Calculated properties

1. SiO2/4H-SiC(1-100), interstitial C (charge 0; 0.9 Å into the 4H-SiC from the interface; nearest its centre are C at 0.0 Å, C at 1.4 Å and C at 1.5 Å) in a stack: PBEsol on HSE06 geometries (remark: atoms' shifts narrowly missed their lab check; one small model of the interface; includes a wider rearrangement of the stack; atoms move off their sites) initial-state contribution to the defect-induced O 1s binding-energy shift of an atom 2.6 Å from the defect's center -0.42 eV, initial-state contribution to the defect-induced Si 2p binding-energy shift of an atom 2.8 Å from the defect's center 0.25 eV, initial-state contribution to the defect-induced Si 2p binding-energy shift of an atom 2.9 Å from the defect's center 0.05 eV, initial-state contribution to the defect-induced Si 2p binding-energy shift of an atom 3.0 Å from the defect's center 0.07 eV, initial-state contribution to the defect-induced C 1s binding-energy shift of an atom 3.0 Å from the defect's center -0.04 eV, defect-induced Si 2p BE shift without final-state effects (one atom 3.1 Å from the defect center, lower signed value of the 2 site types there) 0.12 eV
2. HfO2/SiO2 on Si(001), O vacancy (charge +2; 1.1 Å into the amorphous HfO2 from the SiO2/HfO2 interface nearest the channel's upper face; nearest its centre are O at 2.0 Å, O at 2.2 Å and Hf at 2.3 Å) in a stack: PBEsol on HSE06 geometries (remark: atoms' shifts narrowly missed their lab check; one small model of the interface; includes a wider rearrangement of the stack) defect-induced O 1s BE shift without final-state effects (one atom 2.9 Å from the defect center, lower signed value of the 2 site types there) 0.27 eV, defect-induced O 1s core-level binding energy shift (initial-state approximation, single atom at 2.9 Å from the defect centre, higher-valued of 2 groups there) 0.45 eV, change in O 1s binding energy on introducing the defect (initial-state model, 2-atom average at 3.0 Å from the defect centre) 0.46 eV, initial-state contribution to the defect-induced O 1s binding-energy shift of an atom 3.2 Å from the defect's center 0.23 eV, initial-state contribution to the defect-induced O 1s binding-energy shift of an atom 3.3 Å from the defect's center 0.11 eV, initial-state contribution to the defect-induced Hf 4f binding-energy shift of an atom 3.3 Å from the defect's center 0.26 eV